Relaxed structures from a DFT study of C on As's site at the As core of the 30° Shockley partial in AlAs (F-43m)

They can include metastable forms and reference structures, such as a clean host or a free molecule. Learned potentials proposed many of the starting structures, and made any amorphous part.

The defect in the dipole's cell (Al288As287C, charge -2, net moment 1 μB), relaxed in r2SCAN:
576
Lattice="21.4726 -19.6914 0.9582 20.3661 19.6914 -0.876 0 0 16.0645" pbc="T T T"
As 12.512 9.413 -0.379
Al 14.849 10.226 -0.255
Al 28.808 10.315 -0.311
As 17.207 6.121 -0.208
As 24.198 6.145 -0.177
Al 19.532 6.941 -0.174
Al 26.511 6.978 -0.231
As 19.513 9.402 -0.186
As 26.499 9.438 -0.233
Al 21.836 10.222 -0.181
As 14.878 12.692 -0.228
Al 17.213 13.509 -0.152
Al 24.16 13.499 -0.172
Al 24.258 3.686 -0.121
As 21.84 12.68 -0.143
As 17.279 15.969 -0.062
As 24.195 15.954 -0.094
Al 15.17 0.344 0.027
Al 22.067 0.401 0.024
Al 19.616 16.803 -0.038
As 12.943 -0.589 0.099
Al 26.901 -2.861 0.221
Al 12.601 -3.115 0.311
As 29.341 -6.952 0.382
As 31.692 -3.595 0.37
Al 31.67 -6.082 0.472
Al 10.753 -5.847 0.468
C 10.754 -3.869 0.456
As 8.486 -6.934 0.597
Al 6.15 -2.936 0.722
Al 34.049 -2.816 0.827
As 6.157 -0.454 0.886
Al 3.927 0.43 0.971
As 41.261 -0.423 1.071
Al 38.969 0.412 1.133
As 34.21 -0.371 1.227
As 4.242 2.879 1.212
Al 6.616 3.654 1.284
As 6.658 6.127 1.378
Al 34.541 3.761 1.478
As 34.58 6.21 1.514
As 32.234 3.027 1.635
Al 9.002 6.926 1.55
Al 11.346 10.263 1.607
As 11.438 2.8 1.657
As 13.705 6.128 1.704
Al 29.955 7.03 1.655
As 29.94 9.471 1.675
As 9.625 -0.698 1.755
Al 13.755 3.66 1.778
Al 27.721 3.693 1.826
As 20.708 6.132 1.84
As 27.665 6.153 1.769
Al 16.034 6.946 1.786
Al 23.026 6.953 1.83
As 16.023 9.41 1.765
As 23.002 9.409 1.821
Al 18.352 10.227 1.82
Al 25.32 10.232 1.78
As 25.318 12.682 1.815
As 30.078 -0.426 1.918
As 18.453 2.855 1.886
As 25.419 2.862 1.892
Al 20.769 3.674 1.898
As 18.369 12.688 1.857
Al 20.696 13.509 1.875
Al 23.079 16.798 1.937
As 23.251 -0.421 2.037
Al 11.789 0.368 2.006
Al 18.598 0.399 2.039
Al 25.556 0.405 2.002
As 20.751 15.969 1.961
Al 9.794 -3.184 2.071
As 16.306 -0.426 2.076
As 18.755 -16.815 2.21
Al 21.073 -15.986 2.173
As 21.141 -13.525 2.249
Al 21.13 -6.149 2.249
As 14.06 -3.716 2.241
As 21.067 -3.692 2.178
Al 16.362 -2.885 2.172
Al 23.384 -2.876 2.181
Al 16.524 -12.682 2.309
Al 23.466 -12.709 2.259
As 16.527 -10.23 2.333
As 23.489 -10.246 2.284
Al 18.839 -9.418 2.287
Al 25.818 -9.434 2.328
As 18.816 -6.962 2.268
As 25.81 -6.971 2.297
As 28.094 -3.688 2.27
Al 30.418 -2.828 2.306
Al 32.21 0.674 2.302
Al 11.878 -9.383 2.43
As 11.845 -6.937 2.416
Al 14.158 -6.158 2.352
Al 28.138 -6.148 2.366
As 30.495 -10.281 2.466
As 32.84 -6.946 2.512
Al 7.264 -6.18 2.594
As 7.389 -3.746 2.634
Al 35.185 -6.158 2.728
As 35.242 -3.696 2.817
Al 7.54 0.345 2.769
Al 37.599 -2.884 2.914
As 2.823 -0.426 2.974
Al 0.543 0.418 3.034
As 37.812 -0.428 3.121
Al 35.513 0.379 3.219
As 7.836 2.785 3.272
As 35.66 2.863 3.446
Al 33.422 7.034 3.533
Al 10.199 3.579 3.604
As 10.183 6.071 3.584
As 12.515 9.415 3.638
Al 31.141 3.837 3.674
As 31.099 6.27 3.661
Al 12.511 6.934 3.689
Al 28.783 10.268 3.699
As 14.949 2.854 3.825
As 28.886 2.866 3.823
As 17.215 6.134 3.809
As 24.191 6.137 3.837
Al 19.539 6.95 3.842
Al 26.503 6.967 3.782
As 19.522 9.411 3.828
As 26.476 9.42 3.781
Al 14.85 10.233 3.762
Al 21.846 10.232 3.834
As 14.872 12.701 3.79
Al 24.184 13.516 3.836
As 21.942 2.856 3.917
Al 17.272 3.673 3.877
Al 24.25 3.68 3.892
As 21.86 12.692 3.87
Al 17.209 13.512 3.868
As 24.266 15.976 3.898
As 26.686 -0.419 4.044
Al 22.079 0.4 4.032
Al 28.989 0.387 3.962
As 17.267 15.973 3.964
Al 19.605 16.803 3.983
As 12.802 -0.447 4.12
As 19.78 -0.42 4.05
Al 15.1 0.397 4.052
As 22.222 -16.811 4.173
Al 17.598 -15.99 4.233
Al 24.56 -15.99 4.185
As 17.561 -3.692 4.189
As 24.568 -3.696 4.212
Al 19.874 -2.877 4.168
Al 26.89 -2.867 4.245
As 17.665 -13.526 4.302
As 24.628 -13.526 4.268
Al 19.981 -12.705 4.266
Al 26.967 -12.722 4.333
As 26.997 -10.25 4.348
As 19.998 -10.243 4.293
Al 22.319 -9.427 4.289
As 15.343 -6.969 4.342
As 22.302 -6.967 4.266
Al 24.626 -6.155 4.29
Al 17.644 -6.146 4.274
Al 12.952 -2.914 4.275
As 13.048 -10.211 4.421
Al 15.364 -9.416 4.351
As 29.344 -6.949 4.398
As 10.653 -3.698 4.373
As 31.705 -3.587 4.382
Al 29.332 -9.429 4.451
Al 10.723 -6.15 4.459
Al 31.675 -6.078 4.487
As 8.409 -6.982 4.601
Al 6.249 -2.905 4.683
Al 34.086 -2.847 4.831
As 6.395 -0.435 4.825
Al 4.083 0.403 4.938
Al 32.279 0.674 4.891
As 41.214 -0.423 5.103
Al 38.92 0.414 5.171
As 4.271 2.864 5.215
As 34.417 -0.438 5.263
Al 6.635 3.645 5.278
As 6.668 6.122 5.378
Al 34.562 3.771 5.475
As 34.584 6.221 5.524
Al 9.009 6.923 5.562
Al 11.347 10.264 5.622
As 11.419 2.804 5.686
As 32.276 3.006 5.654
As 13.703 6.128 5.724
Al 29.948 7.031 5.688
As 29.935 9.47 5.698
Al 13.745 3.659 5.803
Al 27.711 3.692 5.816
As 27.657 6.151 5.783
Al 16.034 6.949 5.803
Al 23.027 6.951 5.846
As 16.025 9.413 5.779
As 22.998 9.407 5.839
Al 18.356 10.229 5.834
Al 25.314 10.225 5.8
As 25.31 12.677 5.836
As 18.459 2.861 5.903
As 25.408 2.86 5.905
Al 20.774 3.676 5.916
As 20.71 6.134 5.857
As 18.377 12.69 5.869
Al 20.706 13.513 5.885
Al 23.11 16.806 5.93
As 30.272 -0.36 5.96
Al 18.605 0.405 6.038
Al 25.521 0.403 6.032
As 20.776 15.973 5.963
As 16.312 -0.419 6.057
As 23.224 -0.425 6.063
Al 11.653 0.375 6.137
As 18.743 -16.814 6.228
Al 21.066 -15.987 6.191
As 21.055 -3.691 6.193
Al 16.414 -2.876 6.205
Al 23.373 -2.879 6.197
As 21.138 -13.524 6.266
Al 16.528 -12.679 6.325
Al 23.464 -12.704 6.275
As 23.491 -10.241 6.3
Al 18.837 -9.415 6.304
Al 25.822 -9.429 6.344
As 18.812 -6.958 6.286
As 25.818 -6.963 6.312
Al 21.127 -6.148 6.268
As 14.122 -3.705 6.29
As 28.118 -3.667 6.283
Al 30.448 -2.792 6.318
As 16.525 -10.227 6.352
Al 14.174 -6.158 6.351
Al 28.149 -6.134 6.381
As 30.499 -10.284 6.48
Al 11.891 -9.43 6.452
As 11.874 -6.991 6.452
As 32.839 -6.945 6.529
Al 9.571 -2.977 6.513
Al 7.257 -6.198 6.635
As 7.265 -3.759 6.711
Al 35.183 -6.156 6.754
As 35.232 -3.693 6.859
Al 37.587 -2.876 6.942
As 9.601 -0.601 6.921
As 2.879 -0.417 6.93
Al 7.441 0.399 6.94
Al 0.585 0.414 7.01
As 37.763 -0.415 7.178
Al 35.464 0.445 7.306
As 7.794 2.838 7.311
As 35.657 2.907 7.474
Al 10.177 3.582 7.63
As 10.178 6.075 7.605
Al 33.423 7.018 7.556
Al 31.117 3.769 7.667
As 31.108 6.218 7.669
Al 12.507 6.938 7.707
As 12.516 9.418 7.654
Al 28.775 10.256 7.721
As 14.959 2.855 7.842
As 28.85 2.887 7.83
As 17.217 6.141 7.825
Al 26.499 6.955 7.801
As 19.519 9.412 7.846
As 26.47 9.41 7.799
Al 14.853 10.23 7.778
As 14.883 12.696 7.804
Al 29.022 0.437 7.913
As 21.943 2.856 7.937
Al 17.274 3.681 7.892
Al 24.253 3.677 7.912
As 24.187 6.134 7.856
Al 19.541 6.953 7.859
Al 21.842 10.23 7.852
As 21.851 12.689 7.888
Al 17.219 13.512 7.88
Al 24.172 13.511 7.858
As 24.213 15.969 7.934
As 26.721 -0.412 8.031
As 17.293 15.973 7.97
Al 19.636 16.804 7.994
As 12.927 -0.44 8.127
As 19.754 -0.417 8.076
Al 15.183 0.4 8.07
Al 22.059 0.399 8.058
As 22.232 -16.813 8.18
Al 24.571 -15.994 8.186
As 17.576 -3.687 8.23
As 24.57 -3.692 8.224
Al 19.883 -2.874 8.195
Al 17.605 -15.983 8.257
As 17.666 -13.52 8.321
As 24.633 -13.529 8.275
Al 19.982 -12.701 8.283
Al 26.974 -12.73 8.34
As 19.999 -10.24 8.308
Al 22.32 -9.425 8.305
As 22.305 -6.964 8.281
Al 24.629 -6.151 8.304
Al 17.64 -6.144 8.295
Al 12.971 -2.9 8.31
Al 26.896 -2.862 8.253
As 26.998 -10.257 8.36
Al 15.358 -9.415 8.37
As 15.332 -6.962 8.361
As 29.342 -6.953 8.414
As 31.692 -3.595 8.402
As 13.044 -10.223 8.46
Al 29.332 -9.433 8.465
Al 10.741 -6.242 8.502
Al 31.671 -6.082 8.505
As 10.725 -3.832 8.502
As 8.407 -6.999 8.629
Al 6.16 -2.876 8.749
Al 34.049 -2.816 8.859
As 6.226 -0.41 8.915
Al 3.971 0.422 8.989
As 41.279 -0.422 9.101
Al 38.982 0.411 9.165
As 4.244 2.879 9.241
As 34.209 -0.37 9.259
Al 6.609 3.667 9.309
As 6.659 6.138 9.406
Al 34.54 3.766 9.513
As 34.576 6.217 9.554
Al 9.006 6.925 9.582
Al 11.348 10.264 9.64
As 11.43 2.804 9.698
As 32.234 3.028 9.668
As 13.704 6.132 9.739
Al 29.953 7.021 9.691
As 29.937 9.462 9.711
Al 13.746 3.664 9.815
As 27.662 6.147 9.803
Al 16.034 6.95 9.821
As 16.025 9.414 9.798
Al 25.313 10.225 9.817
As 18.452 2.859 9.921
As 25.417 2.859 9.925
Al 20.768 3.674 9.934
Al 27.72 3.688 9.86
As 20.706 6.133 9.874
Al 23.024 6.95 9.865
As 22.996 9.406 9.856
Al 18.354 10.23 9.853
As 18.374 12.692 9.89
As 25.309 12.677 9.852
Al 20.703 13.513 9.908
As 9.541 -0.61 10.044
As 30.077 -0.426 9.95
Al 25.554 0.402 10.035
As 20.771 15.973 9.997
Al 23.105 16.803 9.98
As 16.292 -0.417 10.123
As 23.249 -0.423 10.068
Al 11.714 0.368 10.102
Al 18.589 0.403 10.079
As 18.76 -16.815 10.241
Al 21.079 -15.989 10.203
As 21.06 -3.691 10.217
Al 16.409 -2.875 10.242
Al 23.38 -2.878 10.216
As 21.144 -13.527 10.279
Al 16.522 -12.681 10.343
Al 23.47 -12.711 10.288
As 23.49 -10.248 10.314
Al 18.837 -9.416 10.32
As 18.815 -6.96 10.302
As 25.81 -6.973 10.327
Al 21.129 -6.148 10.283
As 14.114 -3.698 10.335
As 28.093 -3.689 10.301
Al 30.417 -2.828 10.337
Al 32.21 0.676 10.335
As 16.524 -10.228 10.368
Al 25.82 -9.437 10.357
Al 14.17 -6.151 10.38
Al 28.138 -6.148 10.397
As 30.498 -10.282 10.498
Al 11.89 -9.427 10.498
As 11.871 -6.986 10.525
As 32.842 -6.945 10.545
Al 9.573 -2.968 10.535
Al 7.256 -6.198 10.66
As 7.267 -3.759 10.722
Al 35.187 -6.157 10.76
As 35.246 -3.695 10.847
Al 37.604 -2.884 10.943
Al 7.529 0.391 10.901
As 2.857 -0.421 11.006
As 37.816 -0.428 11.15
Al 0.567 0.414 11.064
Al 35.516 0.379 11.249
As 7.803 2.832 11.321
As 35.663 2.862 11.477
Al 10.178 3.573 11.639
As 10.18 6.068 11.623
Al 33.423 7.035 11.583
Al 31.141 3.838 11.709
As 31.099 6.27 11.698
Al 12.507 6.931 11.725
As 12.514 9.413 11.672
Al 28.783 10.264 11.737
As 17.21 6.129 11.843
Al 26.503 6.966 11.815
As 26.475 9.419 11.815
Al 14.848 10.231 11.795
As 14.872 12.7 11.823
As 14.938 2.844 11.861
As 28.886 2.866 11.857
Al 17.262 3.667 11.912
Al 24.25 3.679 11.925
As 24.191 6.136 11.871
Al 19.535 6.947 11.876
As 19.519 9.408 11.863
Al 21.843 10.229 11.87
As 21.857 12.69 11.905
Al 17.208 13.511 11.899
Al 24.181 13.514 11.879
Al 28.989 0.387 11.995
As 21.942 2.855 11.951
As 17.269 15.973 11.995
As 24.261 15.975 11.968
Al 19.607 16.803 12.013
As 19.782 -0.423 12.082
As 26.686 -0.42 12.076
Al 15.075 0.387 12.112
Al 22.08 0.398 12.064
As 22.226 -16.813 12.205
Al 24.562 -15.991 12.214
As 24.569 -3.698 12.243
Al 19.876 -2.879 12.217
As 12.765 -0.447 12.214
Al 17.601 -15.991 12.264
As 17.667 -13.527 12.333
As 24.63 -13.526 12.299
Al 19.983 -12.706 12.295
As 19.999 -10.244 12.323
Al 22.32 -9.428 12.319
As 22.303 -6.968 12.298
Al 24.627 -6.157 12.322
Al 17.645 -6.147 12.311
As 17.564 -3.693 12.264
Al 26.891 -2.868 12.277
Al 26.968 -12.719 12.365
As 26.997 -10.249 12.38
Al 15.363 -9.413 12.388
As 15.342 -6.965 12.375
As 29.345 -6.948 12.429
As 31.706 -3.587 12.413
Al 12.939 -2.911 12.36
As 13.049 -10.21 12.497
Al 29.333 -9.429 12.482
Al 10.717 -6.139 12.549
Al 31.675 -6.078 12.518
As 10.643 -3.684 12.638
As 8.407 -6.986 12.654
Al 6.241 -2.907 12.799
Al 34.087 -2.847 12.861
As 6.375 -0.437 12.918
Al 32.279 0.674 12.923
Al 4.071 0.407 13.006
As 41.219 -0.422 13.128
Al 38.923 0.413 13.199
As 34.417 -0.438 13.292
As 4.261 2.87 13.255
Al 6.618 3.665 13.323
As 6.662 6.135 13.421
Al 34.565 3.766 13.508
As 34.589 6.213 13.562
Al 9.005 6.927 13.595
As 11.387 2.759 13.731
As 32.277 3.005 13.687
Al 29.95 7.039 13.724
As 29.939 9.479 13.735
Al 11.346 10.264 13.655
Al 13.722 3.628 13.838
Al 27.712 3.697 13.85
As 13.69 6.104 13.758
As 27.661 6.157 13.817
Al 16.022 6.933 13.836
As 16.018 9.401 13.812
Al 25.317 10.224 13.837
As 18.455 2.852 13.935
As 25.411 2.863 13.937
Al 20.77 3.672 13.949
As 20.708 6.13 13.889
Al 23.026 6.949 13.88
As 22.999 9.404 13.873
Al 18.348 10.221 13.867
As 18.37 12.683 13.902
As 25.307 12.673 13.874
Al 20.697 13.508 13.92
As 30.273 -0.36 13.993
As 20.757 15.968 14.002
Al 23.086 16.802 13.978
As 16.32 -0.436 14.087
As 23.229 -0.425 14.094
Al 18.608 0.396 14.071
Al 25.524 0.405 14.064
Al 21.067 -15.987 14.221
As 21.064 -3.694 14.232
Al 23.38 -2.879 14.232
As 18.745 -16.815 14.259
As 21.139 -13.525 14.297
Al 23.465 -12.704 14.306
As 23.491 -10.241 14.331
Al 18.84 -9.417 14.336
As 18.815 -6.962 14.32
As 25.819 -6.963 14.345
Al 21.128 -6.151 14.3
As 28.12 -3.667 14.314
Al 16.36 -2.892 14.269
Al 30.449 -2.792 14.35
Al 11.639 0.338 14.292
Al 16.53 -12.679 14.356
As 16.529 -10.227 14.385
Al 25.822 -9.429 14.377
Al 14.159 -6.151 14.378
Al 28.149 -6.133 14.412
As 14.053 -3.709 14.394
As 30.497 -10.281 14.513
Al 11.879 -9.379 14.517
As 11.851 -6.934 14.555
As 32.837 -6.945 14.561
Al 7.254 -6.202 14.699
Al 35.181 -6.157 14.786
As 7.336 -3.768 14.791
As 35.229 -3.694 14.889
Al 9.74 -3.176 14.969
Al 37.584 -2.877 14.971
As 2.851 -0.42 14.977
Al 0.564 0.417 15.048
Al 7.386 0.382 15.026
As 37.763 -0.417 15.206
As 9.551 -0.687 15.29
Al 35.464 0.441 15.335
As 7.787 2.823 15.344
As 35.66 2.901 15.505
As 10.172 6.075 15.638
Al 33.423 7.02 15.587
Al 10.169 3.585 15.665
Al 31.119 3.77 15.699
As 31.11 6.219 15.702
Al 12.504 6.932 15.739
Al 29.023 0.439 15.945
As 14.94 2.81 15.872
As 28.852 2.889 15.862
Al 17.258 3.656 15.922
As 21.947 2.859 15.968
As 19.764 -0.419 16.104
As 26.723 -0.41 16.063
As 22.226 -16.812 16.216
Al 24.563 -15.99 16.225
Al 19.882 -2.875 16.226
Al 17.606 -15.983 16.288
As 24.629 -13.527 16.311
Al 19.984 -12.702 16.314
As 20.002 -10.241 16.34
Al 22.322 -9.426 16.337
As 22.307 -6.966 16.314
Al 17.635 -6.152 16.326
Al 24.631 -6.151 16.337
As 17.575 -3.696 16.259
As 24.576 -3.691 16.257
As 17.668 -13.521 16.352
Al 26.969 -12.726 16.381
As 26.996 -10.254 16.397
Al 15.36 -9.41 16.401
As 15.328 -6.962 16.39
As 13.049 -10.223 16.49
Al 29.33 -9.431 16.498
